1. CoZr6As2 [P31m, #157], neutral As vacancy defect, 27-atom cell, from the pure elements: DFT-PBEsol defect formation energy 4.73 eV
2. Rb4Au2O [C2/m], neutral Au vacancy, 35-atom cell, from the pure elements: DFT-PBEsol (remark: doubtful: it relaxed to a cell whose proportions differ from the given one's by over 8%) defect formation energy 0.12 eV
3. Ta3LaO9 [Pnma, #62], neutral La interstitial, 52-atom cell, from the pure elements: MS0 (remark: doubtful: it includes the strain energy of another functional's geometry) defect formation energy 0.28 eV
4. SnInAg5 [P4/mmm, #123], neutral Sn antisite on the Ag site (12-fold site), 28-atom cell, from the pure elements: DFT (LDA) (remark: doubtful: it includes the strain energy of another functional's geometry) defect formation energy 0.25 eV
5. Ga6InSb7 [P1, #1], neutral In antisite on the Sb site (site 7 of 7), 28-atom cell, from the pure elements: SOGGA (remark: doubtful: it includes the strain energy of another functional's geometry) defect formation energy 1.26 eV
6. Ag4Pd2Ca [I4/mmm, #139], neutral Ag antisite on the Pd site, 28-atom cell, from the pure elements: optB86b-vdW (remark: doubtful: it includes the strain energy of another functional's geometry) defect formation energy 0.24 eV
7. CdS [R3m, #160], neutral S vacancy defect (site 4 of 4), 32-atom cell, Cd-rich: DFT-HSE06 defect formation energy 1.50 eV
8. GaMg2 [R32, #155], neutral Mg vacancy defect (next to 4 Ga and 8 Mg), 24-atom cell, Ga-rich: DFT-r2SCAN defect formation energy 0.63 eV
9. GaIn5Se3S3 [P1, #1], neutral Se antisite on the S site (site 3 of 3), 36-atom cell, from the pure elements: r²SCAN+D3(BJ) defect formation energy 0.14 eV
10. FeTi3S6 [P-31c, #163], neutral Fe vacancy defect, 40-atom cell, from the pure elements: MACE-MPA-0 (machine-learned potential) defect formation energy 0.75 eV
11. SnPd14Ti [P4/mmm, #123], neutral Pd vacancy defect (site 5 of 5), 32-atom cell, from the pure elements: DFT-r2SCAN defect formation energy 1.34 eV
12. Zr2RuGe2 [P4/mbm], neutral H interstitial, 30-atom cell, from the pure elements: DFT (LDA) (remark: doubtful: it includes the strain energy of another functional's geometry) defect formation energy -1.07 eV
13. Sn4PbS5 [I4, #79], neutral Sn antisite on the S site (next to 1 Pb and 5 Sn), 30-atom cell, from the pure elements: revTPSS (remark: doubtful: it includes the strain energy of another functional's geometry) defect formation energy 1.90 eV
14. In3Ga3As4Sb2 [Pm], neutral Ga-on-Sb antisite (next to 1 Ga and 3 In), 24-atom cell, from the pure elements: PET-OMAD-S (machine-learned potential) defect formation energy 0.99 eV
15. CaMn7O12 [Im-3], neutral O vacancy, 40-atom cell, from the pure elements: DFT-r2SCAN (remark: not the ground state) defect formation energy 4.31 eV
16. Al2In3N3As2 [Cm, #8], neutral Al vacancy defect (3-fold site), 30-atom cell, from the pure elements: DFT-r2SCAN defect formation energy 4.82 eV
17. CuLa6Se5 [C2/m, #12], neutral Se vacancy defect (site 1 of 3), 36-atom cell, from the pure elements: DFT-PBEsol defect formation energy 4.71 eV
18. Ni3Pt3Fe2 [F222, #22], neutral Pt vacancy defect (next to 4 Fe, 6 Ni and 2 Pt), 32-atom cell, from the pure elements: DFT-PBEsol (remark: doubtful: it relaxed to a cell whose proportions differ from the given one's by over 8%) defect formation energy 2.16 eV
19. Al4Sc3YN8 [Cm, #8], neutral Al vacancy defect (site 4 of 4), 48-atom cell, from the pure elements: optPBE-vdW (remark: doubtful: it includes the strain energy of another functional's geometry) defect formation energy 7.04 eV
20. Al3Ga3PAs5 [P1, #1], neutral Ga vacancy defect (site 2 of 3), 24-atom cell, from the pure elements: SCAN (remark: doubtful: it includes the strain energy of another functional's geometry) defect formation energy 3.51 eV
21. TaVRuAl [F-43m], neutral Ta vacancy, 32-atom cell, from the pure elements: DFT-r2SCAN defect formation energy 3.68 eV
22. GaMnMg2N4 [Pmn21, #31], neutral N vacancy defect (site 3 of 3), 32-atom cell, from the pure elements: DFT-r2SCAN defect formation energy 2.05 eV
23. Ti4InN2S [P-6m2], neutral S vacancy, 32-atom cell, from the pure elements: DFT-HSE06 (remark: doubtful: it includes the strain energy of another functional's geometry) defect formation energy 3.52 eV
24. AlPS2Se2 [P222, #16], neutral S antisite on the Se site, 24-atom cell, from the pure elements: r²SCAN+D3(BJ)-ATM (remark: doubtful: it includes the strain energy of another functional's geometry) defect formation energy -0.45 eV
25. Rh5PdSe8 [I-4m2], neutral Rh vacancy (4-fold site), 28-atom cell, from the pure elements: DFT-r2SCAN defect formation energy 0.69 eV
26. ordered Sn0.5Ge0.5Se0.5Te0.5 [Pm, #6], neutral Ge vacancy defect, 32-atom cell, from the pure elements: DFT (LDA) (remark: doubtful: it includes the strain energy of another functional's geometry) defect formation energy 0.77 eV
27. MgCa5 [P-62m, #189], neutral Ca vacancy defect (next to 10 Ca and 2 Mg), 36-atom cell, Mg-rich: PET-OMat-S (machine-learned potential) defect formation energy 0.85 eV
28. W3MoRu12 [Pmm2], neutral Ru vacancy (site 2 of 8), 32-atom cell, from the pure elements: DFT-PBEsol defect formation energy 2.96 eV
29. Cs3KS2 [P-4m2], neutral K vacancy, 24-atom cell, from the pure elements: DFT (LDA) (remark: doubtful: it includes the strain energy of another functional's geometry) defect formation energy 2.56 eV
30. Rh6MgSiAs3 [P-6m2, #187], neutral Si antisite on the As site, 33-atom cell, from the pure elements: DFT-PBEsol defect formation energy -0.72 eV
31. ordered Ge0.5Si0.5O2 [P-421m, #113], neutral O vacancy defect (next to 2 Ge and 1 Si), 24-atom cell, from the pure elements: DFT (LDA) (remark: doubtful: it includes the strain energy of another functional's geometry) defect formation energy 5.32 eV
32. Ti4C2PSe [P-6m2, #187], neutral Ti vacancy defect (site 1 of 2), 32-atom cell, from the pure elements: DFT-PBEsol defect formation energy 4.81 eV